Calculated properties

* trigonal PbAg₂S₂ (space group P3̄m1, No. 164), with the lattice vectors of BaAg₂S₂: DFT-PBEsol minimum optical phonon frequency ω_min at the Γ point (imaginary modes negative) -35.35 cm⁻¹
* hexagonal Ti₄GaAlN₂ (space group P6̄m2, No. 187): DFT-HSE06 density of states N(E) averaged over approximately EF ± 0.2 eV 0.331 states/eV per atom
* orthorhombic ordered BaSe₀.₂₅Te₀.₇₅ (space group Cmmm, No. 65), (001) in-plane biaxial strain of +0.8%: revM11 computed smallest direct gap 6.736 eV
* rock-salt AlN: DFT-HSE06 computed E_gap 6.1 eV; vs experiment: AlN (phase not stated): band gap = 6.28 eV (5 K, direct, optical absorption)
* cubic ReO₃ (space group Pm3̄m, No. 221): PET-OMAD-S (machine-learned potential) (remark: without LO-TO splitting) top zone-centre optical mode 710 cm⁻¹
* monoclinic RbK₂TlI₄ (space group P2/m, No. 10): WC computed E_gap 3.3 eV
* cubic Nb₃CrC₄ (space group Pm3̄m, No. 221), (001) in-plane biaxial strain of +1%: MS1 density of states N(E) averaged over approximately EF ± 0.2 eV 0.289 states/eV per atom, spin polarization near the Fermi level -6.12 %, maximum local spin moment 2.401 Bohr magnetons, ΔE vs. the undeformed cell 4.626 meV per atom, ⟨σ∥⟩ (tension positive) 6.942 GPa
* orthorhombic HfTiGa₂Sb₂ (space group Imma, No. 74): PET-OMat-S (machine-learned potential) vt (polycrystal) 2.072 km s⁻¹, θD from the mean sound velocity 251.6 K